Computed values

Compound; Space group; Case; Theory; Remark; Result
amorphous InGaZnO4; -; "In atom (with a share of the trapped electrons; neighbours O at 2.19, 2.45 and 2.45 Å; nearest metal Ga at 2.81 Å; 2.55 Å from the defect) at an O vacancy holding one H (charge -1; as H on metal; the missing O was bonded to 1 Ga and 2 Zn; nearest metals Ga at 1.8 Å, Zn at 2.1 Å, In at 2.5 Å, Zn at 3.0 Å and Zn at 3.4 Å)"; DFT (r2SCAN); "such values missed their lab check, which had only other elements; a learned potential made the glass; metals trap two of the electrons, and in HSE06 such forms are almost never as stable as charge +1; includes a lasting rearrangement of the glass"; "C_Q(¹¹⁵In) -384 MHz; electric field gradient asymmetry parameter 0.21"
TiAl; P4/mmm; slip by 1/2[1-10] on (111), under 3% tensile strain along the plane's normal, counting the work against that constant stress; DFT (r2SCAN); "not checked against measurements; a lower, probably false magnetic state was set aside"; "unstable stacking-fault energy, relaxed only along the normal 801 mJ/m²; fractional slip displacement at the energy maximum, relaxed only along the plane normal 0.5"
a-HfO2 with a surface OH coverage of 6.7 per nm²; -; "(cyclopentadienyl)tris(dimethylamido)hafnium adsorbed on a full inhibitor layer of pivalic acid (bound by tBuCOOH + OH* → C5H9O2* + H2O; 3.3 per nm²), less one molecule per cell,, 1.19 nm² surface unit cell"; transition-state theory on rev-vdW-DF2//r²SCAN+rVV10; "not checked against measurements; one patch of a glass that a learned potential made; with estimated vibrations"; "activation energy of non-dissociative desorption at 250 °C (Arrhenius) 0.77 eV; common logarithm of k_des in s⁻¹ for the molecularly adsorbed species leaving intact at 150 °C 9.9; common logarithm of k_des in s⁻¹ for the molecularly adsorbed species leaving intact at 250 °C 11.7; common logarithm of k_des in s⁻¹ for the molecularly adsorbed species leaving intact at 350 °C 12.8"
chlorine adatom on the (111) face of NiSi with both nickel and silicon in the terminating layer; -; -; RPBE//rev-vdW-DF2; the same calculation in rev-vdW-DF2 missed its lab check; "surface binding energy of the adsorbate, E_b (negative if bound) -3.45 eV; E_f (vs. HCl(g), H2(g)) -1.25 eV"
(101)-oriented alpha-cristobalite SiO2 with a silanol number of 4.9 OH/nm2 (all single silanols); -; "reaction O-ZrCl3* + H → O-ZrCl2* + HCl (ligand's removal by a hydrogen atom; following O-H* + ZrCl4 → O-ZrCl3* + HCl; the grafted Zr is bonded to one O and one OH of the surface), 1.63 nm² surface cell"; rev-vdW-DF2//r²SCAN+rVV10; not checked against measurements; "energy of the separated products relative to the separated reactants 0.36 eV; E(adsorbed products before desorption) − E(separated reactants) -0.19 eV; energy change on desorption of the product molecule (adsorbed → gas) 0.55 eV"
3C-SiC; F-43m; Sn on Si's site, neutral; r²SCAN + T-matrix and Boltzmann transport; "this method missed its lab check; may not be converged in the phonon mesh"; "number density of defects degrading the 300 K lattice thermal conductivity by 10% 1.8e+18 per cm³; number density of defects degrading the 300 K lattice thermal conductivity by 50% 5.8e+19 per cm³"
Si(100)-(2×1) with the dangling bond of every dimer atom saturated by one H; -; "C atom (in C12H30HfN3; bonded to 3 H and C; one of 6 alike) of the adsorbed product of the step Si-H* + Hf(NEt2)4 → Si-Hf(NEt2)3* + HNEt2, surface coverage 0.85 nm⁻²"; PBEsol ΔSCF on r²SCAN+rVV10 geometries; "not checked against measurements; the product may have lower forms"; core-level C 1s binding-energy shift (relative to C bonded to 3 H and C in gaseous Hf(NEt2)4) -0.11 eV
P at the symmetric (10-11)[1-210] tilt GB in Ru (hcp); -; occupying Ru lattice sites, 2.53 solutes per nm²; LAK + Landauer transport; "the same calculation in r2SCAN missed its lab check on pure metals' clean boundaries; may not be converged"; "additional specific resistance due to the solute 0.251 fΩ m²; RA 0.539 fΩ m²; ⟨R⟩, average electron reflection probability 46.7 %; Landauer–Büttiker conductance per unit area 0.8664 ×10¹⁵ S/m²"
shorted KNbO3-based FeCAP (P4mm phase, (001) orientation) with Pd(001) electrodes; -; 17 cation planes thick, ending in KO, fcc Pd strained to fit the film, abrupt single-domain model, planes counted from the interface that the polarization points away from; r²SCAN+rVV10; not checked against measurements; "out-of-plane polar offset Δz(cation–anion) at cation plane 7 0.07 Å; out-of-plane polar offset Δz(cation–anion) at cation plane 8 0.12 Å; out-of-plane polar offset Δz(cation–anion) at cation plane 9 0.07 Å; out-of-plane polar offset Δz(cation–anion) at cation plane 10 0.12 Å; out-of-plane polar offset Δz(cation–anion) at cation plane 11 0.07 Å; out-of-plane polar offset Δz(cation–anion) at cation plane 12 0.12 Å"
InAs; F-43m; perfect screw dislocation, Burgers vector 1/2⟨110⟩, line along ⟨110⟩, lowest core structure found, dipole array with cores 21 Å apart; HSE06 on r²SCAN geometries; "not checked against measurements; a split core, whose energy depends on the cell; the lowest core is split in two, so its energy depends on the cell"; line energy of the dislocation, sum of core energy and elastic strain energy 0.599 eV/Å
bare Rh(111); -; N atom (bonded to 3 H, and to Rh of the surface) of intact adsorbed NH3, coverage 1.01 per nm²; PBEsol ΔSCF on r²SCAN+rVV10 geometries; -; binding energy E_b of the nitrogen 1s level with respect to the Fermi energy after calibration to one experimental line 399.93 eV
alpha-GeTe; No. 160; Mg_Ge, atoms exchanged with reservoirs of the pure elements; rev-vdW-DF2 with HSE06 band edges; not checked against measurements; "energy of defect formation with the Fermi level at the gap centre -1.25 eV; equilibrium charge state for a mid-gap Fermi level 0.00 e"